WC gives Na4MgZnCl4Br4 in Immm (remark: doubtful: it includes the strain energy of another functional's geometry) an energy of mixing ΔE_mix (reference states: Na2MgCl2Br2 and Na2ZnCl2Br2, both in space group Cmmm) of 0.659 meV atom⁻¹.